- ilmenite-type SnCaO3, Gd on the Ca site, doped with 25% gadolinium: DFT-PBEsol (remark: doubtful) total spin magnetic moment of the cell 6.836 μ_B, maximum local spin moment 6.780 μ_B
- monoclinic AlIn6P4As3 (#8), neutral In monovacancy (site 5 of 6), 42-atom supercell: DFT (r2SCAN) (remark: doubtful: the moment doesn't fit the electron count, so bands are partly filled on this k-mesh) total spin magnetic moment of the cell 1.157 μ_B, maximum local spin moment 0.325 μ_B
- monoclinic ReLi5O6 (#12), Cd on the Li site (site 1 of 3), 1 of 20 replaced: DFT (r2SCAN) total spin magnetic moment of the cell 1 μ_B, maximum local spin moment 0.250 μ_B
- trigonal Pt2SnTiS8 (#156), neutral Pt monovacancy (site 1 of 2), 36-atom supercell: r2SCAN+rVV10 (remark: doubtful: the moment doesn't fit the electron count, so bands are partly filled on this k-mesh) total spin magnetic moment of the cell 2.75 μ_B, maximum local spin moment 0.460 μ_B